DFT results

At the HSE06 level, a Si atom (bonded to 4 O at 1.59 to 1.63 Å; 5.4 Å into the amorphous SiO2 from the interface) in a stack of SiO2/Si(001) under 1.5% biaxial compressive strain (remark: one small model of the interface) shows a net charge on Si from ground-state IAO population analysis of 1.86 e.